Calculated properties

Crystal & Space group & Functional & Result \\
\hline
Bi3O2S3 & No. 139 & r2SCAN+rVV10 & magnetic moment 0.00 μ_B/atom \\
P4O7S & No. 2 & r2SCAN+rVV10 & modulus of elasticity in shear 7 GPa; elastic modulus 19 GPa \\